{"formula": "glassy InGaZnO4", "case": "In atom (bonded to 5 O at 2.07 to 2.18 Å), pristine, quenched model 7", "xc": "r2SCAN with semicore states", "remark": "such values missed their lab check, which had only other elements; a learned potential made the glass", "quadrupole coupling C_Q of ¹¹⁵In [MHz]": 191}